Computed values

Within MS1, ZnLaYAl (F-43m) is found to have a volume of 25.3 Å³ per atom.